First-principles data

The $\mathrm{C_{Al}}$-$\mathrm{Mg_{Al}}$ complex in alpha-Al$_{2}$O$_{3}$ [No. 167] (charge +1, spin 1/2, about C1 symmetry, nucleus: Al with 6 O at 1.82 to 1.99 Å, 1.82 Å from the atom with the most spin) was studied in HSE06 (remark: the isotropic part lacks core polarization), where its isotropic ²⁷Al HFCC equals -27.5 MHz and its axial part b of the aluminum-27 hyperfine interaction (A∥ = A$_{iso}$ + 2b) equals 1.39 MHz.

Within DD-PBE0 on HSE06 geometries, the $\mathrm{Mg_{Al}}$-$\mathrm{Va_{Al}}$ complex in wurtzite AlN (charge 0, spin 1, about Cs symmetry, nucleus: Al with 4 N at 1.83 to 1.89 Å, 1.89 Å from the atom with the most spin, mean of 2 alike) (remark: the ground state is unsure; may be spin-contaminated; the isotropic part lacks core polarization) is found to have an isotropic ²⁷Al HFCC of -13.7 MHz and an axial part b of the aluminum-27 hyperfine interaction (A∥ = A$_{iso}$ + 2b) of 0.64 MHz.